TASK on r²SCAN geometries run on 1.0×10²¹ cm⁻³ Sn-doped SiC (polytype 4H, P63mc, Si-site dopant fraction 2.08%), neutral dopants periodically arranged on hexagonal sites (4 C neighbors, symmetry 3m), undoped lattice constants from r2SCAN, SOC omitted (remark: not checked against measurements; another form is close in energy, and other methods may prefer it) finished: computed gap between the doped cell's filled and empty bands (at the sampled k-points) = 2.937 eV
r²SCAN on HSE06 geometries run on InGaZnO4 (P2/m, #10), Zn-Zn pair (Zn_Ga–Zn_Ga), Ga and Zn ordered in rows, charge +1, spin 3/2, about Cs symmetry, nucleus: O with 3 Zn at 2.00 to 2.01 Å, with the most spin (remark: in a test radical the isotropic part was over 25% off the all-electron value) finished: isotropic ¹⁷O hyperfine coupling a = -30.2 MHz, axial ¹⁷O hyperfine coupling b (A∥ = a + 2b) = -32.6 MHz
GGA-PBEsol run on wurtzite Al0.67Sc0.33N containing 8.33 at.% yttrium relative to total cations, film orientation (0001), +3% biaxial strain, Al28Sc16Y4N48 simulation cell, one quasi-random structure (remark: not checked against measurements) finished: static permittivity perpendicular to c (at fixed strain) = 11.12, static permittivity along c (at fixed strain) = 20.51
optB88-vdW//rev-vdW-DF2 run on elementary step SiI3N(C(CH3)(NCH3))(CH3)* → SiI3* + Me-amd* over Si-terminated IrSi(011) in the b < a < c setting, Me-amd: N,N'-dimethylacetamidinate (remark: not checked against measurements; a lower, chelated state may have been missed) finished: reaction energy (each species adsorbed separately) = -1.81 eV
r²SCAN run on O_N in an amorphous-Al2O3 stack with TiN(001) electrodes on both sides, electrode termination layer at interface 1, bonded to 1 Al and 5 Ti atoms, sheet density 8.6×10¹³/cm² (remark: one site in one model; includes a wider rearrangement of the stack; not checked against measurements) finished: formation energy at the electrode's Fermi level (against O2 molecules and N2 molecules) = -1.81 eV
RPBE//rev-vdW-DF2 run on breakdown of CCCCC already adsorbed on Si-terminated Mo3Si(110) into CCCC* and adsorbed C (remark: the barrier may be far too high, as the path may not begin at the reactant's lowest pose) finished: activation barrier from the adsorbed reactant = 1.39 eV
r²SCAN+rVV10 run on amorphous SiO2 with 4.1×10¹⁴ OH/cm², (ethylcyclopentadienyl)(pyrrolyl)ruthenium adsorbed, surface cell area 1.45 nm² (remark: not checked against measurements; one patch of a glass that a learned potential made; the slab has a lower form) finished: molecular adsorption energy (negative if bound) = -1.49 eV
ωB97M-V/SMD//B3LYP-D4 run on Ti–O bond cleavage in Ti(OH)3-OTi(OH)3 (a cluster model of TiO2) by H2SO4 in aqueous solution, 3 more waters included explicitly, 1 mol dm⁻³ etchant with its components already associated, metal first takes up the new ligand (remark: this method missed its lab check; the change with temperature is unreliable; a lower path may exist; the metal has fewer neighbors than in many solids, so may react far more easily than its film; the metal may hold too few waters; ωB97M-V's barriers on metals are below measured ones; forms with a further bridge, which can be much lower, were left out) finished: Gibbs energy barrier at 80 °C (largest rise from the reactants or any minimum reached first) = 43.7 kJ/mol, log10 of the Eyring rate per bond in s⁻¹ (80 °C, 1 mol/L of preassociated etchant) = 6.4, Gibbs energy barrier at 160 °C (largest rise from the reactants or any minimum reached first) = 56.8 kJ/mol, log10 of the Eyring rate per bond in s⁻¹ (160 °C, 1 mol/L of preassociated etchant) = 6.1
binary-encounter-Bethe (BEB) theory on Hartree-Fock orbitals with an ωB97M-V threshold run on gaseous ReMe, name: methylrhenium (remark: not checked against measurements; Hartree-Fock's electronic state may differ from DFT's) finished: peak total electron-impact ionization cross section = 8.91 Å², electron energy at the peak of the ionization cross section = 64 eV
ωB97X-D3(BJ) run on gaseous BH2(OH)⁺, doublet, cation of: hydroxyborane finished: zero-point energy = 0.752 eV, lowest harmonic wavenumber = 283 cm-1, highest harmonic wavenumber = 3788 cm-1
r²SCAN+rVV10//rev-vdW-DF2 run on fragmentation of the adsorbed Al(acac)Cl complex into surface-bound AlCl and acac species on IrAl(110) terminated by a layer of aluminum and iridium atoms, acac: acetylacetonate (remark: the same calculation in rev-vdW-DF2 missed its lab check; DFT didn't follow the whole path) finished: activation barrier from the adsorbed reactant = 1.57 eV
GGA-PBEsol run on CoAl (Pm-3m, #221), free-standing (110) slab, 0.8 nm thick,, thickness: 4 atomic layers, top-side adsorbate: ordered N at 8.9 atoms/nm², temperature: 300 K, transport direction: [1-10] (remark: not checked against measurements; the adsorbed layer is unstable against desorbing as molecules) finished: ballistic conductance per width = 4.60 G₀/nm, ballistic conductance per cross-sectional area = 0.446 ×10¹⁵ S/m², ratio to the bulk's ballistic conductance per area = 1.02, ratio to the bulk's conductivity (at the same constant relaxation time) = 0.539, ratio to the clean film's ballistic conductance (along the same crystal direction) = 0.798
r²SCAN run on Pt (Fm-3m), Sc on Pt's site at the coherent twin boundary on (111) (remark: this method missed its lab check) finished: change in the fault energy per 1% of sites (estimated for a dilute random solution) = -5.0 mJ/m²
RPBE//rev-vdW-DF2 run on Ru(EtCp)2 adsorbed on Al-terminated RuAl(100) precovered with 14.9 Al per nm², supercell area of 1.61 nm² (remark: the same calculation in rev-vdW-DF2 missed its lab check on clean surfaces; the layer is metastable) finished: adsorption energy (negative if bound) = 0.40 eV, change in adsorption energy from the clean surface (positive if weaker) = 0.11 eV
PBEsol + non-self-consistent spin-orbit coupling on rescaled r²SCAN geometries run on Ir (Fm-3m, #225), free-standing (111) slab, 1.11 nm thick,, thickness: 5 atomic layers, top-side adsorbate: ordered N at 7.8 atoms/nm², temperature: 300 K, transport direction: [10-1] (remark: not checked against measurements) finished: ballistic conductance per width = 18.3 G₀/nm, ballistic conductance per cross-sectional area = 1.28 ×10¹⁵ S/m², ratio to the bulk's ballistic conductance per area = 0.661, ratio to the bulk's conductivity (at the same constant relaxation time) = 0.405, ratio to the clean film's ballistic conductance (along the same crystal direction) = 0.723
HSE06 on r²SCAN+rVV10 geometries run on vacancy of O at the head-to-tail 90° domain wall on (101) in tetragonal PbTiO3, charge state +2, defect at fractional coordinates (0.5, 0, 0.5) of the nonpolar parent cell, one defect per 89 Å² of domain wall (remark: not checked against measurements; the periodic cell distorts the wall's potential step; uncorrected for its images' field, which can attract the wall) finished: binding energy to the wall (positive if they attract) = 0.323 eV, size of its energy difference between the two domains = 0.008 eV